Formula & Space group & System & Theory & Remark & Result \\
\hline
Ta4CrMn & P4/mmm & - & r2SCAN + SOC & - & anisotropy constant K -0.53 MJ/m³; MCA energy -0.31 meV per magnetic atom \\
AgCO3 & C2/c & at 300 K & r2SCAN & - & lattice thermal conductivity κL of an individual 100 nm crystallite along the b axis 4.2 W/(m K); intragranular κ_lat along the c axis (grain size 100 nm) 1.3 W/(m K) \\
Ba contact on InAlAs₂(001) & - & - & r2SCAN & - & interfacial energy -1.71 J m-2 \\
AuBa₄SbI₂ & P2/m, monoclinic & - & r2SCAN+rVV10 & - & Ba–Au nearest-neighbor distance 3.31 Å; Ba–Sb nearest-neighbor distance 3.39 Å; Ba–I nearest-neighbor distance 3.63 Å \\
PtYAs & P6₃/mmc, hexagonal & mobile holes (h⁺) & r2SCAN + SOC & The undoped crystal's own electrons and holes change the coefficient by 10 μV/K or more up to 10²¹ per cm³ at 300 K, up to 10²¹ at 600 K and up to 10²¹ at 900 K, and the second set's often at heavier doping and lower temperature too. Those values, of which some even have their sign reversed, hang on the overlap, and on giving electrons and holes the same relaxation time. r2SCAN can close a real gap & Seebeck coefficient at 300 K and a carrier concentration of 1e+18 cm⁻³ -7 uV/K \\
Ba3AuBi3 & Imm2 & 197Au Mössbauer spectrum & r2SCAN+rVV10 & - & QS(Au) 3.92 mm/s; electric field gradient Vzz at Au 36.7 ×10²¹ V/m²; EFG asymmetry parameter η at the Au site 0.20 \\
PbPdCa & P6̄2m, hexagonal & - & r2SCAN & - & universal anisotropy factor AU 1.1 \\
GaCuLa₆ & I4/mmm, tetragonal & - & r2SCAN & - & electric field gradient Vzz at Cu -0.28 ×10²¹ V/m²; EFG asymmetry parameter η at the Cu site 0.75; magnitude of CQ(Cu) 1.50 MHz; highest zero-field quadrupole resonance frequency of the Cu nuclei 0.818 MHz; electric field gradient Vzz at Ga -1.13 ×10²¹ V/m²; EFG asymmetry parameter η at the Ga site 0.74 \\
spinel Cr₂FeS₄ & Fd3̄m, cubic & - & r2SCAN & - & mean Fe Bader volume 13.2 Å3; mean Cr Bader volume 9.6 Å3; mean S Bader volume 22.9 Å3 \\
In₄IrY & Pmma, orthorhombic & - & r2SCAN & - & electric field gradient Vzz at Ir -7.76 ×10²¹ V/m²; EFG asymmetry parameter η at the Ir site 0.03; magnitude of CQ(Ir) 153 MHz; highest zero-field quadrupole resonance frequency of the Ir nuclei 76.5 MHz \\
NpAg₂Br₆ & P3̄1m, trigonal & - & r2SCAN+rVV10 & - & electric field gradient Vzz at Ag -0.075 ×10²¹ V/m²; EFG asymmetry parameter η at the Ag site 0.00; electric field gradient Vzz at Br 3.89 ×10²¹ V/m²; EFG asymmetry parameter η at the Br site 0.08; magnitude of CQ(Br) 29.1 MHz; highest zero-field quadrupole resonance frequency of the Br nuclei 14.5 MHz \\
B20 MnGe & - & - & r2SCAN & - & Mn root mean square displacement (1D RMSD) at 0 K 0.044 Å; Ge root mean square displacement (1D RMSD) at 0 K 0.043 Å \\